First-principles data

Formula & Symmetry & Method & Remark & Energy of mixing ΔE$_{mix}$ (reference states: Mg$_{3}$Al and Au$_{3}$Al, both in space group I4/mmm) [meV/atom] \\
\hline
Al$_{2}$Au$_{5}$Mg & Cmmm & r2SCAN & doubtful: the cell and its end members may not have kept one structure & -171.5 \\